Crystal	Space group	Case	Theory	Average DOS within approximately ±0.2 eV of the Fermi level [states/eV per atom]
NbV$_5$	#164	(10-10) facet, 11.1 Å thick film	SOGGA	1.621
Hf$_3$NbAl$_2$	#164	(11-20) facet, 9.5 Å thick film	r2SCAN+D3(BJ)	0.768
W$_5$As$_4$	-	(110) surface slab, ~14 Å thick	rev-vdW-DF2	0.572
Sn$_3$Ge$_4$C	#156	(11-20) facet, 8.1 Å thick film	r2SCAN+rVV10	0.343